Simulation summary

Task: estimate the r2SCAN meta-GGA result for V(N) (q = 0) in CdScHf2N2 (cadmium scandium hafnium nitride) (P6_3/mmc).
Answer: total magnetic moment change ΔM upon vacancy formation 0.00 μB